Computed values

At the PBE level, an ultrathin sheet of ReWS<sub>4</sub> shows a formation energy per atom of -0.53 eV per atom.